Compound & Symmetry & System & Method & Result \\
\hline
Ba4N2IBr & R-3m & - & r2SCAN+rVV10 & calculated E_P at the smallest direct gap 0.01 eV \\
Ca(OH)F & P213 & gap: HSE06, wavelength: 193, thickness: 500 & DFT-r2SCAN & calculated E_P at the smallest direct gap 4.09 eV \\
CdBaAsH & P3m1 & - & DFT-r2SCAN & calculated E_P at the smallest direct gap 9.04 eV; calculated energy of the absorption threshold above the fundamental gap 0.02 eV \\
BS2 & P21/c & - & DFT-r2SCAN & calculated E_P at the smallest direct gap 0.03 eV \\
GaInSeS & P-3m1 & - & DFT-r2SCAN & calculated E_P at the smallest direct gap 2.79 eV; calculated energy of the absorption threshold above the fundamental gap 0.55 eV \\
AsTeI & C2/m & - & r2SCAN+rVV10 & calculated E_P at the smallest direct gap 0.00 eV \\
K2SiAs2 & Ibam & - & r2SCAN+rVV10 & calculated E_P at the smallest direct gap 0.37 eV; calculated energy of the absorption threshold above the fundamental gap 0.46 eV \\
KBr2Cl & P4/mmm & gap: HSE06, wavelength: 589, thickness: 500 & r2SCAN+rVV10 & calculated E_P at the smallest direct gap 0.01 eV \\
Ra2AgO3 & C2/m & - & DFT-r2SCAN & calculated E_P at the smallest direct gap 1.80 eV; calculated energy of the absorption threshold above the fundamental gap 0.11 eV \\
Cs2NaAs7 & R3m & - & r2SCAN+rVV10 & calculated E_P at the smallest direct gap 0.29 eV; calculated energy of the absorption threshold above the fundamental gap 0.23 eV \\
SnAlTe & R-3m & - & r2SCAN+rVV10 & calculated E_P at the smallest direct gap 0.32 eV; calculated energy of the absorption threshold above the fundamental gap 0.94 eV \\
BaTi(AsO4)2 & C2/m & - & DFT-r2SCAN & calculated E_P at the smallest direct gap 0.00 eV \\
NiMgP2 & P21/c & - & DFT-r2SCAN & calculated E_P at the smallest direct gap 1.33 eV; calculated energy of the absorption threshold above the fundamental gap 0.35 eV \\
Sn2GaBr5 & P-1 & - & r2SCAN+rVV10 & calculated E_P at the smallest direct gap 0.00 eV \\
SnNaP & P63mc & - & DFT-r2SCAN & calculated E_P at the smallest direct gap 2.48 eV \\
HfBa3S5 & P4/mmm & - & r2SCAN+rVV10 & calculated E_P at the smallest direct gap 0.00 eV \\